DFT results

compound  symmetry  system  theory  result
tetragonal Al3BN2P2  P-4m2  +0.8% biaxial strain in the (001) plane  GGA-PBEsol  lowest optical phonon at the zone centre (negative if imaginary) 163.8 cm⁻¹
tetragonal AgCu2AsTe4  I-42m  -  r²SCAN  lowest optical phonon at the zone centre (negative if imaginary) 36.16 cm⁻¹
tetragonal Fr2CsH3  I4/mmm  -  GGA-PBEsol  lowest optical phonon at the zone centre (negative if imaginary) 23.26 cm⁻¹; mean electronic relative permittivity 3.639; long-wavelength refractive index (mean over directions) 1.908; birefringence (extraordinary less ordinary index) -0.004
GaAlO3  R-3  -  r²SCAN  lowest optical phonon at the zone centre (negative if imaginary) 183.4 cm⁻¹; mean lattice thermal conductivity at 300 K 16.06 W/(m K); lattice thermal conductivity across the c axis at 300 K 15.28 W/(m K); lattice thermal conductivity along the c axis at 300 K 17.60 W/(m K); mean lattice thermal conductivity at 300 K with a single isotope of each element 16.18 W/(m K)